Simulation summary

Hf-Ti-Au compound HfTiAu2 (C2/m), +3.6% uniaxial deformation along [100], cell otherwise fixed by PBEsol+DMFT -> maximum PM-phase persistent d-shell moment 0.963 μB, max. instantaneous d moment 1.842 μB, m*/m_band 1.872
MgCdCoAs2O8 (P1), (001) in-plane biaxial strain of +0.8% by PBEsol+DMFT -> maximum PM-phase persistent d-shell moment 2.890 μB, max. instantaneous d moment 2.912 μB
GdCoPb5 (P4/mmm), +2% biaxial strain in the (001) plane by PBEsol+DMFT -> maximum PM-phase persistent d-shell moment 0.466 μB, max. instantaneous d moment 1.490 μB, m*/m_band 1.452
C2CuN2Se2 (C2/m), pressurized to 1 GPa by PBEsol+DMFT -> maximum PM-phase persistent d-shell moment 0.046 μB, max. instantaneous d moment 0.420 μB, m*/m_band 1.017
CuAu-type NbIr, (100) in-plane biaxial strain of -1.6% by PBEsol+DMFT -> maximum PM-phase persistent d-shell moment 0.130 μB, max. instantaneous d moment 1.712 μB, m*/m_band 1.073
D03 Mn3Si, (001) in-plane biaxial strain of -0.5% by PBEsol+DMFT -> maximum PM-phase persistent d-shell moment 2.184 μB, max. instantaneous d moment 2.674 μB
lanthanum copper oxide La2Cu2O5 (P4_2/m) by PBEsol+DMFT -> maximum PM-phase persistent d-shell moment 0.792 μB, max. instantaneous d moment 0.924 μB
BaNiSe2O8 (R-3) by PBEsol+DMFT -> maximum PM-phase persistent d-shell moment 1.866 μB, max. instantaneous d moment 1.905 μB
Ti-Fe-Cu compound Ti2FeCu (P4/mmm) by PBEsol+DMFT -> maximum PM-phase persistent d-shell moment 0.213 μB, max. instantaneous d moment 1.704 μB, m*/m_band 1.204
RbCuInF6 (P-31m) by PBEsol+DMFT -> maximum PM-phase persistent d-shell moment 0.960 μB, max. instantaneous d moment 0.981 μB
Mg-Rh-Ni-In compound MgRhNiIn (F-43m) by PBEsol+DMFT -> maximum PM-phase persistent d-shell moment 0.101 μB, max. instantaneous d moment 1.061 μB, m*/m_band 1.278
LiSc2RuO6 (C2/m) by PBEsol+DMFT -> maximum PM-phase persistent d-shell moment 2.350 μB, max. instantaneous d moment 2.665 μB